Calculated properties

Formula & Symmetry & Case & Functional & Remark & Result \\
\hline
polar orthorhombic (Pca21) HfO2 with Ti on 6.25% of the cation sites & - & clamped to the polar phase's (111) plane at -1% biaxial strain, in its own lowest orientation, one quasi-random Hf30Ti2O64 cell & r2SCAN+rVV10 & not checked against measurements & pseudocubic short-axis length 4.978 angstrom; b$_{pc}$ (a$_{pc}$ ≤ b$_{pc}$ ≤ c$_{pc}$) 5.010 angstrom; longest cell edge in the pseudocubic setting 5.198 angstrom \\
fluorinated (-111) facet of m-HfO$_{2}$ carrying 18.3 F per square nanometre & - & reaction Hf* + 4 F* + HI(g) → Hf vacancy + HfF3I(g) + HF(g) at a top Hf atom (originally bonded to already come out onto the surface, 6.3 Å from its site, and has 6 F), surface: rebuilt, cell area: 1.31 nm² & RPBE//r2SCAN+rVV10 & r2SCAN+rVV10 missed its lab check on which materials etch; the surface has many rebuilt forms, and lower ones may exist; the surface is metastable, as it has a lower form & overall reaction energy per atom removed 1.39 eV \\
the gas-phase dissociative electron attachment e⁻ + Nb(O)H → NbH⁻ + O & - & - & PBE0-D3(BJ)//ωB97X-D3(BJ) & not checked against measurements; a ground state's spin is unsure & E$_{th}$ (thermochemical, 0 K) 6.83 eV \\
monoclinic ZrO2 & P21/c & interstitial O, charge +1, spin 1/2, about C1 symmetry, nucleus: O with 3 Zr at 2.06 to 2.15 Å and 1 O at 2.32 Å, 2.32 Å from the atom with the most spin & HSE06 & this charge is never the stable one & site-projected net spin of p character (PAW sphere) 0.087 electrons \\